Simulation summary

## amorphous InGaZnO4 with a low mass density of 4.75 g cm⁻³, O atom (bonded to 1 In and 2 Ga; 2.98 Å from the defect) at an O vacancy holding one H (charge -1; as H on metal; the missing O was bonded to 1 Ga and 2 Zn; nearest metals Ga at 1.8 Å, Zn at 2.3 Å, Zn at 2.7 Å, In at 3.1 Å and Ga at 3.8 Å)
HSE06 on r2SCAN geometries results
remark: such values missed their lab check; a learned potential made the glass; metals trap two of the electrons, and in HSE06 such forms are almost never as stable as charge +1
oxygen-17 quadrupolar coupling C_Q: 4.29 MHz

## Mo (space group Im-3m, no. 229), P = 8 GPa, hydrostatic and constant
PBEsol results
a-axis lattice constant: 3.102 angstrom
lab value: Mo (Im-3m) at ambient pressure: a = 3.147 Å (powder, 298 K, X-ray diffraction)

## W_In + H near the interface of amorphous Al2O3 on amorphous In3GaZn2O8, distance from interface 1 into the amorphous In3GaZn2O8: 2.5 Å
HISS results
remark: one site in one model; one charge is only metastable; the glass itself may hold the carrier; includes a wider rearrangement of the stack; its depth differs with its charge; the same calculation in HSE06 missed its lab check
Et − Ev (+4/+3), a-In3GaZn2O8: 3.91 eV
Et − Ev (+4/+2), a-In3GaZn2O8: 3.26 eV

## the reaction MoNI2* → MoNI* + I* on Mo/N-terminated β-Mo2N(001)
RPBE//rev-vdW-DF2 results
remark: this method puts whole depositions too far uphill
reaction energy for separately adsorbed reactants and products: -0.76 eV

## ZnEt2 adsorbed on bare monoclinic HfO2(001), adsorbed as the whole molecule, 0.95 per square nanometre
r2SCAN+rVV10 results
remark: the surface is metastable, as it has a lower form
E_def(surface): 0.72 eV
ΔE_def of the adsorbate: 1.05 eV
adsorbate-surface interaction energy E_int at the adsorbed geometry: -3.76 eV
E_ads,nl (nonlocal dispersion part of the adsorption energy): -0.62 eV

## an isolated pair of neutral B and K atoms, lowest electronic state found, relative to the separate atoms
scalar-relativistic ωB97M-V results
remark: not checked against measurements
interatomic potential at 0.3 Å: 994.6 eV
interatomic potential at 0.35 Å: 691.0 eV
interatomic potential at 0.4 Å: 497.2 eV
interatomic potential at 0.45 Å: 370.6 eV
interatomic potential at 0.5 Å: 285.7 eV
interatomic potential at 0.6 Å: 181.2 eV

## HfO2 (polar orthorhombic, No. 29) doped with Si and Sn on 3.12% and 3.12% of the cation sites respectively, zero external stress, random alloy modelled by one Hf30SiSnO64 SQS
PBEsol results
remark: not checked against measurements
unit-cell parameter a: 5.247 angstrom
b lattice parameter: 5.002 angstrom
cell length c: 5.032 angstrom

## (101) surface of α-cristobalite SiO2 with a single-silanol density of 4.9 nm⁻², C atom (in C6H14NSi; bonded to 3 H and Si; one of 2 alike) of the adsorbed product of the step O-H* + SiMe3(NC4H8) → O-SiMe2(NC4H8)* + CH4, adsorbed at a surface density of 0.61 × 10¹⁴ per cm²
HSE06 ΔSCF on r2SCAN+rVV10 geometries results
remark: its lab check passed, but had no case like this; the product may have lower forms
C 1s XPS binding energy referred to the vacuum level of the surface before adsorption and calibrated to a single measured peak: 289.95 eV

## CuAu-I ordered InGaAs2 (space group P-4m2, no. 115), substitutional oxygen on the arsenic site (O_As), In and Ga in alternate (001) planes (the real alloy is mostly random), charge +1, atom: Ga with 1 O at 1.94 Å and 3 As at 2.47 to 2.53 Å, 1.9 Å from the defect
r2SCAN results
ground-state Bader charge of Ga: 0.95 e
change in Ga Bader charge relative to the perfect crystal: 0.27 e

## gas-phase reaction Cu(hfac)(N2) → Cu(hfac) + N2, hfac: hexafluoroacetylacetonato
ωB97M-V//PBE0-D3(BJ) results
remark: this method missed its lab check
DH_298 (bond dissociation enthalpy): 67.5 kJ/mol
Gibbs free energy of reaction at 298 K and 1 bar: 27 kJ/mol
Gibbs free energy of reaction at 500 K and 1 bar: -2 kJ/mol
Gibbs free energy of reaction at 700 K and 1 bar: -30 kJ/mol

## anatase TiO2 with 2 Y for Ti and 2 F for O in 8 formula units, lowest arrangement found, stress-free, space group P-1, the ideal anatase cell's axes a ≤ b
PBEsol on r2SCAN+rVV10 geometries results
remark: not checked against measurements; the anatase cell is partly reconstructed
site-averaged aa component of the O Born effective charge tensor: -2.51 e
average Born effective charge of O along the b axis: -3.06 e
avg. O Born effective charge (BEC, cc component): -2.84 e
site-averaged aa component of the F Born effective charge tensor: -3.51 e
average Born effective charge of F along the b axis: -0.91 e
avg. F Born effective charge (BEC, cc component): -0.82 e

## Si0.5Ge0.5(100)-(2×1):H surface (one H per dimer atom), reaction Si-H* + WF6 → Si-WF5* + HF (ligand exchange on a hydrogen-ended surface), 1.22 nm² supercell
r2SCAN+rVV10 results
remark: not checked against measurements; a higher saddle may lie on the way; one random arrangement of the alloy
barrier height referenced to the adsorbed state: 1.75 eV
transition-state energy relative to the separated reactants: 1.40 eV
energy barrier of the reverse surface reaction, from adsorbed products: 0.59 eV
overall barrier height, largest energy difference between any state and a later, higher one, counting desorption: 1.75 eV